Formula & Symmetry & Case & Theory & Result \\
\hline
ZrTi2N3 & Immm & -2% uniaxial strain along [010] & PET-MAD-S 1.6 (machine-learned potential) & volume per atom 10.3 A^3/atom \\
Au4PbSnP4 & #38 & - & DFT-r2SCAN & density of states within about 0.2 eV of the Fermi energy 0.330 states/eV per atom \\